Calculated properties

Task: estimate the r2SCAN result for NbTiLaO6 [C2, monoclinic].
Answer: index of refraction (polarization at polar angle 61° from z, azimuth 0° from x) 2.016, nb 2.251 and index of refraction (polarization at polar angle 29° from z, azimuth 180° from x) 2.283

Task: estimate the r2SCAN result for cobaltite (CoAsS) (temp. 600 K).
Answer: frequency below which phonons contribute 50% of κL 106 cm-1 and frequency below which phonons contribute 90% of κL 208 cm-1